DFT results

Formula	Symmetry	Method	Electronic dielectric permittivity ε_el (r2SCAN meta-GGA)
KTeF5	Pbcm, No. 57	r2SCAN	2.11
Li3SbO4	P2/c, No. 13	r2SCAN	3.28
AlOF	Pmmn, No. 59	r2SCAN	2.38
orthorhombic AgAlO2	-	r2SCAN	3.86
Cd2GeI6	R-3m, No. 166	r2SCAN	5.65
SrY2O4	Fd-3m	r2SCAN	3.49
TlBiO2	P2/c, No. 13	r2SCAN	6.03
RbKI2	Fm-3m, No. 225	r2SCAN	3.11
CuAlSiSe4	I-4, No. 82	r2SCAN	6.92
Ca2PbI6	P-31m, No. 162	r2SCAN	4.23
K2NiF4-type Cs2CdCl4	-	r2SCAN	2.78
LiSiBO4	R3, No. 146	r2SCAN	2.64
Cs2W2O7	C2/c, No. 15	r2SCAN	2.60
Si2O(PO4)2	R-3m, No. 166	r2SCAN	2.26
BiSCl	P2_1/m, No. 11	r2SCAN	7.16
alpha-AgGaO2	R-3m, No. 166	r2SCAN	5.58